Simulation summary

According to HSE06 with spin-orbit coupling, defect chalcopyrite Ga$_{2}$CdTe$_{4}$ has a calculated band gap E$_{g}$ of 1.71 eV.